First-principles data

When YAl (Pm-3m) is calculated with LDA, the DOS near EF (about ±0.4 eV) is 0.408 states/eV per atom.
We ran r2SCAN on Ca4Au4Bi3As (Imm2) and found that its DOS near EF (about ±0.4 eV) is 0.169 states/eV per atom.